DFT results

At the PBEsol ΔSCF on r2SCAN geometries level, the N_O–Sc_Hf center in ordered Hf0.5Zr0.5O2 (space group Pc, no. 7) (polar orthorhombic phase, Hf and Zr in alternate (001) planes, charge +2, on the O site with 2 Hf at 2.04 to 2.13 Å and 1 Zr at 2.17 Å, atom: Sc with 6 O at 2.01 to 2.25 Å and 1 N at 2.09 Å, part of the defect) (remark: such values missed their lab check, which had only other elements) shows a Sc 2p XPS chemical shift vs. Sc on the Hf site (q = -1) of -0.33 eV.